[HSE06-D3(BJ)//r²SCAN+rVV10] amorphous Si3N4, surface groups: 4.3 NH2/nm² + 4.3 NH/nm², reaction Mo(CO)6 → Mo(CO)5* + CO at a full inhibitor layer of HCOOH (bound by HCOOH + NH2* → CHO2* + NH3; 4.3 per nm²), 1.16 nm² surface unit cell (remark: not checked against measurements; its edge-sharing tetrahedra may be unusually reactive; one patch of a glass that a learned potential made; the slab has a lower form): reaction energy (from the separated reactants to the adsorbed products) = 0.37 eV
[r²SCAN+rVV10] Si(001)-2×1 with all other surface sites capped by H, band of the twist of SiH2 bonded to two Si (mixed with the rock of SiH3 bonded to Si; wag of SiH2 bonded to two Si; one mode per cell) at the reacting site after the step Si2H6(g) → Si2H5* + H* (at the two atoms of one dimer (bare Si and bare Si)), 2.4 nm² supercell (remark: the product may have lower forms): share of the named motion in the band = 51 %
[r²SCAN ΔSCF] reduced-density amorphous InGaZnO4 (ρ = 4.75 g cm⁻³), O atom (neighbours Ga at 1.88 Å (which has 4 O), In at 2.04 Å (4 O), In at 2.19 Å (4 O); 3.09 Å from the defect) at an O vacancy (charge +2; the missing O was bonded to 1 In, 1 Ga and 1 Zn; nearest metals In at 2.4 Å, Zn at 2.5 Å, Ga at 3.0 Å, Ga at 3.4 Å and Zn at 3.8 Å) (remark: not checked against measurements; a learned potential made the glass; includes a lasting rearrangement of the glass; without the cell's charged background, about 0.2 eV higher per unit of positive charge): core-level O 1s binding-energy shift (relative to its element's mean in the defect-free film) = 0.51 eV
[HISS] an O vacancy near the interface of amorphous SiO2 on amorphous InGaZnO4, 4.1 Å into the amorphous SiO2 from interface 1, at a site bonded to 2 Si (remark: one site in one model; a metastable level in HSE06; not converged with the cell's size; the same calculation in HSE06 missed its lab check): transition level above valence band of amorphous InGaZnO4 (+1/0) = 3.36 eV
[HSE06 on r²SCAN geometries] amorphous In-Ga mixed oxide with a molar In-to-Ga ratio of 3:1, In atom (bonded to 5 O; to 6 O without the defect; 2.77 Å from the defect) at an O vacancy (charge +2; the missing O was bonded to 3 In and 1 Ga; nearest metals In at 2.2 Å, Ga at 2.3 Å, In at 2.3 Å, In at 2.8 Å and Ga at 3.1 Å) (remark: such values missed their lab check, which had only other elements; a learned potential made the glass): quadrupole coupling C_Q of ¹¹⁵In = -223 MHz
[rev-vdW-DF2] Pd2N (space group Pnnm) (remark: has imaginary modes): shortest N-N distance = 2.888 Å, shortest N-Pd distance = 2.025 Å, shortest Pd-Pd distance = 2.888 Å
[r²SCAN+rVV10] P21/c-ZrO2, coherent with the (001) plane of the polar phase at -3% biaxial strain, in its own most stable orientation: mean Bader charge of Zr = 2.67 e, mean Bader charge of O = -1.34 e
[LC-ωPBE-D3(BJ)/SMD//B3LYP-D4] the aqueous cleavage of the Si-O bond of Si(NHSiH3)(OSiH3)(OH)-OSiH3 (a cluster model of silicon oxynitride) by H3PO4, 3 further explicit waters, etchant at 1 mol/L, associative path (remark: this method missed its lab check): Gibbs energy of the reactant complex relative to the separated reactants (25 °C) = 29.5 kJ/mol, Gibbs energy of the first intermediate relative to the separated reactants (adduct, 25 °C) = -4.5 kJ/mol, Gibbs energy of the second intermediate relative to the separated reactants (adduct, 25 °C) = 54.5 kJ/mol, Gibbs energy of the third transition state relative to the separated reactants (Si-O breaks, 25 °C) = 65.2 kJ/mol, Gibbs energy of the product complex relative to the separated reactants (25 °C) = 25.2 kJ/mol